According to DFT (PBEsol), AlAs2GaIn2Sb2 [Pmm2] has a lattice constant a of 4.292 Å, a length of lattice vector b of 8.680 Å and a c lattice constant of 6.114 Å.

At the DFT (PBEsol) level, zirconium replacing chromium in Cr3HfN4 [Pm-3m] (substituted fraction x = 1/12) (remark: not the ground state) shows a lattice constant a of 4.276 Å, an average bond length at the dopant site (6 nearest neighbors) of 2.219 Å and a ΔV_atom/V_atom of 1.757 %.

According to DFT (PBEsol), bismuth replacing germanium in GeSi9 [I-4] (substituted fraction x = 1/4) has a lattice constant a of 8.678 Å, a c lattice constant of 5.481 Å, an average bond length at the dopant site (4 nearest neighbors) of 2.652 Å and a ΔV_atom/V_atom of 1.298 %.

At the DFT (LDA) level, N2TiZr [R-3m] shows a lattice constant a of 3.088 Å and a c lattice constant of 15.08 Å.

At the DFT (PBEsol) level, an isolated sheet of Cl6CrV shows a lattice constant a of 5.982 Å, an average nearest-neighbor distance ⟨d_NN⟩ of 2.329 Å, a separation of the outermost nuclei along the surface normal of 2.665 Å and an avg. distance from Cl to its 2 NNs of 2.338 Å.

At the DFT (PBE) level, lead replacing indium in In2N5Sc3 [C2/m] (substituted fraction x = 1/6) shows a lattice constant a of 10.35 Å, a length of lattice vector b of 4.609 Å, a c lattice constant of 7.327 Å, an average bond length at the dopant site (6 nearest neighbors) of 2.425 Å and a ΔV_atom/V_atom of 2.022 %.

At the DFT (PBE) level, CoCuGa3 [P3m1] shows a lattice constant a of 4.121 Å and a c lattice constant of 4.959 Å.

According to DFT (PBE), NbTi7Si8 [Pmmm] has a lattice constant a of 4.288 Å, a length of lattice vector b of 7.237 Å and a c lattice constant of 7.610 Å.

According to DFT (PBEsol), germanium replacing iron in Co3Fe8Ni [Pm-3m] (substituted fraction x = 1/16) has a lattice constant a of 5.390 Å, an average bond length at the dopant site (4 nearest neighbors) of 2.367 Å and a ΔV_atom/V_atom of 0.250 %.

According to DFT (PBEsol), CNTiV [R3m] has a lattice constant a of 2.945 Å, a c lattice constant of 14.50 Å, a ρ of 5.709 g/cm³, an average nearest-neighbor distance ⟨d_NN⟩ of 2.071 Å and a shortest interatomic contact of 2.047 Å.

According to DFT (PBEsol), gallium replacing silicon (3-fold site) in CGeSi2 [P63mc] (25% Ga substitution) (remark: doubtful) has a lattice constant a of 3.433 Å, an average bond length at the dopant site (3 nearest neighbors) of 2.053 Å and a ΔV_atom/V_atom of 3.896 %.

According to DFT (r2SCAN), zinc replacing aluminum (6-fold site) in sillimanite (Al2O5Si) (substituted fraction x = 1/8) has a lattice constant a of 7.752 Å, a length of lattice vector b of 5.802 Å, a c lattice constant of 7.534 Å, an average bond length at the dopant site (6 nearest neighbors) of 2.028 Å and a ΔV_atom/V_atom of 2.160 %.